At the DFT (PBEsol) level, ZrSiC₂ (P3m1) (under 5 GPa pressure) shows a min. optical phonon freq. at Γ (imag. as negative) of 163.7 cm-1, a Tr(κL)/3 at 300 K of 37.13 W m⁻¹ K⁻¹, a κph(300 K) perpendicular to the c axis of 46.00 W m⁻¹ K⁻¹, a c-axis phonon thermal conductivity κph at T = 300 K of 19.39 W m⁻¹ K⁻¹ and a direction-averaged lattice contribution to the thermal conductivity at 300 K with every element isotopically pure of 39.11 W m⁻¹ K⁻¹.

According to r2SCAN meta-GGA, Sc3Pt2Zn (P4/mmm) has a volume per atom of 17.9 Å³ per atom.

According to DFT-LDA, Hf₂TaV₃C₄ (C2) (remark: doubtful: it includes the strain energy of another functional's geometry) has an energy of mixing ΔE_mix (reference states: HfV₂C₂ and HfTa₂C₂, both in space group Immm) of 22.00 meV per atom.

According to HSE06 hybrid DFT, Mn₄CP (I422) (remark: doubtful: it relaxed to a cell whose proportions differ from the given one's by over 8%) has a magnetization M of 2.34 μ_B/atom.

According to PET-OMat-S (machine-learned potential), AgBa2Br5 (C2/c) has a Voigt–Reuss–Hill shear modulus of 7.41 GPa, a Young's modulus (Voigt–Reuss–Hill average) of 19.79 GPa, a νH of 0.336, a polycrystalline P-wave velocity of 2.521 km/s, a polycrystalline transverse sound velocity of 1.252 km/s and a θD from the mean sound velocity of 128.7 K.

According to DFT (PBEsol), Na2ZnCl4 (Cmmm) has a volume per atom of 23.6 Å³ per atom.

At the DSH level, K₂Ca₂IBr₅ (Amm2) shows a calculated electronic band gap of 6.22 eV.

According to r2SCAN+D3(BJ), tetragonal CHN (I4mm) (under 3 GPa pressure) (remark: without LO-TO splitting) has a highest-frequency Γ mode without LO–TO splitting of 3181 cm-1.